compound  space group  functional  remark  B/G  longitudinal elastic wave velocity (v_l) [km s⁻¹]  transverse sound velocity [km s⁻¹]  v_m [km s⁻¹]  T_D [K]  amorphous limit of the lattice thermal conductivity [W/(m K)]
Cu4 Mg3 Y2  C2/m, no. 12  r²SCAN  metallic, and in good metals electrons carry most of the heat  2.83  4.50  2.21  2.48  276  0.69
Nb1 S4 Tl3  I4̄3m, no. 217  r2SCAN+rVV10  -  4.07  2.43  1.05  1.18  116  0.27
Fe2 Ga4 Zr3  C2/m, no. 12  r²SCAN  metallic, and in good metals electrons carry most of the heat  1.85  5.36  3.01  3.35  387  0.96
B1 Mg1 Pt3  R3̄m, no. 166  r²SCAN  metallic, and in good metals electrons carry most of the heat  2.63  4.21  2.12  2.37  289  0.79